La3Zn2Al4 (C2/m, No. 12) / r2SCAN (remark: metallic, and in good metals electrons carry most of the heat) / bulk over shear modulus 1.43 / longitudinal sound speed 4.85 km/s / transverse sound speed 2.91 km/s / mean sound speed 3.22 km/s / Debye temperature 331 K / minimum lattice thermal conductivity 0.71 W/(m K)
CeRu4B4 (I41/acd, No. 142) / r2SCAN (remark: metallic, and in good metals electrons carry most of the heat) / bulk over shear modulus 1.92 / longitudinal sound speed 6.90 km/s / transverse sound speed 3.83 km/s / mean sound speed 4.26 km/s / Debye temperature 559 K / minimum lattice thermal conductivity 1.6 W/(m K)
AuZn (I41/amd, No. 141) / r2SCAN (remark: metallic, and in good metals electrons carry most of the heat) / bulk over shear modulus 4.16 / longitudinal sound speed 3.60 km/s / transverse sound speed 1.54 km/s / mean sound speed 1.74 km/s / Debye temperature 207 K / minimum lattice thermal conductivity 0.59 W/(m K)
AgGa6 (P4/mmm, No. 123) / r2SCAN (remark: metallic, and in good metals electrons carry most of the heat) / bulk over shear modulus 4.31 / longitudinal sound speed 3.51 km/s / transverse sound speed 1.48 km/s / mean sound speed 1.67 km/s / Debye temperature 189 K / minimum lattice thermal conductivity 0.52 W/(m K)
Ca2AuSb (Fm-3m, No. 225) / r2SCAN+rVV10 / bulk over shear modulus 1.66 / longitudinal sound speed 3.79 km/s / transverse sound speed 2.19 km/s / mean sound speed 2.43 km/s / Debye temperature 245 K / minimum lattice thermal conductivity 0.52 W/(m K)
Li6Nd(BO3)3 (P21/c, No. 14) / r2SCAN / bulk over shear modulus 2.04 / longitudinal sound speed 6.56 km/s / transverse sound speed 3.57 km/s / mean sound speed 3.99 km/s / Debye temperature 546 K / minimum lattice thermal conductivity 1.6 W/(m K)
Sc4Pd2AgIn (R-3m, No. 166) / r2SCAN (remark: metallic, and in good metals electrons carry most of the heat) / bulk over shear modulus 3.00 / longitudinal sound speed 4.68 km/s / transverse sound speed 2.25 km/s / mean sound speed 2.53 km/s / Debye temperature 280 K / minimum lattice thermal conductivity 0.71 W/(m K)
FeOCl (Pmmn, No. 59) / r2SCAN+U+rVV10 / bulk over shear modulus 1.55 / longitudinal sound speed 4.76 km/s / transverse sound speed 2.80 km/s / mean sound speed 3.11 km/s / Debye temperature 364 K / minimum lattice thermal conductivity 0.89 W/(m K)
ScHfTaO6 (P42nm) / r2SCAN / bulk over shear modulus 2.07 / longitudinal sound speed 6.86 km/s / transverse sound speed 3.72 km/s / mean sound speed 4.15 km/s / Debye temperature 538 K / minimum lattice thermal conductivity 1.5 W/(m K)
Ba2Ag3InAl4 (P-4m2) / r2SCAN (remark: metallic, and in good metals electrons carry most of the heat) / bulk over shear modulus 2.04 / longitudinal sound speed 4.02 km/s / transverse sound speed 2.19 km/s / mean sound speed 2.44 km/s / Debye temperature 251 K / minimum lattice thermal conductivity 0.56 W/(m K)
NiSnTe (Pmn21) / r2SCAN (remark: metallic, and in good metals electrons carry most of the heat) / bulk over shear modulus 1.88 / longitudinal sound speed 4.34 km/s / transverse sound speed 2.42 km/s / mean sound speed 2.70 km/s / Debye temperature 288 K / minimum lattice thermal conductivity 0.66 W/(m K)
LaAgZn2Al (Imm2, No. 44) / r2SCAN (remark: metallic, and in good metals electrons carry most of the heat) / bulk over shear modulus 2.51 / longitudinal sound speed 4.24 km/s / transverse sound speed 2.17 km/s / mean sound speed 2.43 km/s / Debye temperature 264 K / minimum lattice thermal conductivity 0.64 W/(m K)
Mg2CoWO6 (P21/c, No. 14) / r2SCAN+U / bulk over shear modulus 2.07 / longitudinal sound speed 6.44 km/s / transverse sound speed 3.49 km/s / mean sound speed 3.89 km/s / Debye temperature 533 K / minimum lattice thermal conductivity 1.6 W/(m K)
Ni3Ge2 (R-3m, No. 166) / r2SCAN (remark: metallic, and in good metals electrons carry most of the heat) / bulk over shear modulus 2.19 / longitudinal sound speed 5.63 km/s / transverse sound speed 3.00 km/s / mean sound speed 3.35 km/s / Debye temperature 425 K / minimum lattice thermal conductivity 1.2 W/(m K)
Na (P63/mmc, No. 194) / r2SCAN (remark: metallic, and in good metals electrons carry most of the heat) / bulk over shear modulus 2.77 / longitudinal sound speed 3.35 km/s / transverse sound speed 1.65 km/s / mean sound speed 1.86 km/s / Debye temperature 165 K / minimum lattice thermal conductivity 0.33 W/(m K); vs experiment: Debye temperature = 159 K (hcp, calorimetric); Na (Im-3m): transverse speed of sound = 1620 m/s (at 12 MHz); Na (bcc, Im-3m): longitudinal speed of sound = 3310 m/s, or 3.31 km/s
Zr5Bi3N (P63/mcm, No. 193) / r2SCAN (remark: metallic, and in good metals electrons carry most of the heat) / bulk over shear modulus 2.28 / longitudinal sound speed 4.23 km/s / transverse sound speed 2.23 km/s / mean sound speed 2.49 km/s / Debye temperature 269 K / minimum lattice thermal conductivity 0.64 W/(m K)
Ca2Ir2InGa3 (Cm, No. 8) / r2SCAN (remark: metallic, and in good metals electrons carry most of the heat) / bulk over shear modulus 2.33 / longitudinal sound speed 3.59 km/s / transverse sound speed 1.88 km/s / mean sound speed 2.10 km/s / Debye temperature 230 K / minimum lattice thermal conductivity 0.55 W/(m K)
Sr3Ca2(PO4)3F (P1, No. 1) / r2SCAN / bulk over shear modulus 1.87 / longitudinal sound speed 6.16 km/s / transverse sound speed 3.44 km/s / mean sound speed 3.83 km/s / Debye temperature 479 K / minimum lattice thermal conductivity 1.3 W/(m K)
Sr2Ni3PdAs4 (P-4m2) / r2SCAN (remark: metallic, and in good metals electrons carry most of the heat) / bulk over shear modulus 2.29 / longitudinal sound speed 4.72 km/s / transverse sound speed 2.48 km/s / mean sound speed 2.77 km/s / Debye temperature 316 K / minimum lattice thermal conductivity 0.79 W/(m K)
Co5Rh (C2/m, No. 12) / r2SCAN (remark: metallic, and in good metals electrons carry most of the heat) / bulk over shear modulus 2.31 / longitudinal sound speed 5.91 km/s / transverse sound speed 3.10 km/s / mean sound speed 3.47 km/s / Debye temperature 456 K / minimum lattice thermal conductivity 1.3 W/(m K)
Mg2Pd5Au5 (C2/m, No. 12) / r2SCAN (remark: metallic, and in good metals electrons carry most of the heat) / bulk over shear modulus 3.10 / longitudinal sound speed 3.97 km/s / transverse sound speed 1.89 km/s / mean sound speed 2.12 km/s / Debye temperature 250 K / minimum lattice thermal conductivity 0.68 W/(m K)
Ba4CaZn5 (P4/mmm) / r2SCAN (remark: metallic, and in good metals electrons carry most of the heat) / bulk over shear modulus 1.56 / longitudinal sound speed 3.08 km/s / transverse sound speed 1.81 km/s / mean sound speed 2.01 km/s / Debye temperature 189 K / minimum lattice thermal conductivity 0.37 W/(m K)
Rh2AuAl3 (P4/mmm, No. 123) / r2SCAN (remark: metallic, and in good metals electrons carry most of the heat) / bulk over shear modulus 2.48 / longitudinal sound speed 5.46 km/s / transverse sound speed 2.80 km/s / mean sound speed 3.13 km/s / Debye temperature 386 K / minimum lattice thermal conductivity 1.1 W/(m K)
Sr2Cu2SeSF2 (P4mm, No. 99) / r2SCAN / bulk over shear modulus 2.07 / longitudinal sound speed 4.63 km/s / transverse sound speed 2.51 km/s / mean sound speed 2.80 km/s / Debye temperature 322 K / minimum lattice thermal conductivity 0.80 W/(m K)
WFePt2 (P4/mmm, No. 123) / r2SCAN (remark: metallic, and in good metals electrons carry most of the heat) / bulk over shear modulus 1.93 / longitudinal sound speed 4.88 km/s / transverse sound speed 2.70 km/s / mean sound speed 3.01 km/s / Debye temperature 366 K / minimum lattice thermal conductivity 0.96 W/(m K)
Bi3MgZn2O8 (P-1, No. 2) / r2SCAN (remark: metallic, and in good metals electrons carry most of the heat) / bulk over shear modulus 2.11 / longitudinal sound speed 4.11 km/s / transverse sound speed 2.22 km/s / mean sound speed 2.48 km/s / Debye temperature 302 K / minimum lattice thermal conductivity 0.80 W/(m K)
Hf3CuAu2Zn3 (P-62m, No. 189) / r2SCAN (remark: metallic, and in good metals electrons carry most of the heat) / bulk over shear modulus 2.05 / longitudinal sound speed 4.33 km/s / transverse sound speed 2.36 km/s / mean sound speed 2.63 km/s / Debye temperature 304 K / minimum lattice thermal conductivity 0.76 W/(m K)
Sr2Ca2IrO6 (C2, No. 5) / r2SCAN / bulk over shear modulus 2.38 / longitudinal sound speed 5.47 km/s / transverse sound speed 2.84 km/s / mean sound speed 3.18 km/s / Debye temperature 394 K / minimum lattice thermal conductivity 1.1 W/(m K)
filled skutterudite PrRu4As12 / r2SCAN (remark: metallic, and in good metals electrons carry most of the heat) / bulk over shear modulus 1.69 / longitudinal sound speed 5.64 km/s / transverse sound speed 3.24 km/s / mean sound speed 3.60 km/s / Debye temperature 407 K / minimum lattice thermal conductivity 0.97 W/(m K)
Hf3Ru3SiP2 (P-62m, No. 189) / r2SCAN (remark: metallic, and in good metals electrons carry most of the heat) / bulk over shear modulus 2.00 / longitudinal sound speed 5.80 km/s / transverse sound speed 3.17 km/s / mean sound speed 3.54 km/s / Debye temperature 427 K / minimum lattice thermal conductivity 1.1 W/(m K)
YHfZr2P4 (P2/m, No. 10) / r2SCAN (remark: metallic, and in good metals electrons carry most of the heat) / bulk over shear modulus 1.65 / longitudinal sound speed 6.15 km/s / transverse sound speed 3.56 km/s / mean sound speed 3.95 km/s / Debye temperature 439 K / minimum lattice thermal conductivity 1.0 W/(m K)
UMn4Al8 (I4/mmm) / r2SCAN (remark: metallic, and in good metals electrons carry most of the heat) / bulk over shear modulus 1.24 / longitudinal sound speed 6.15 km/s / transverse sound speed 3.83 km/s / mean sound speed 4.22 km/s / Debye temperature 503 K / minimum lattice thermal conductivity 1.2 W/(m K)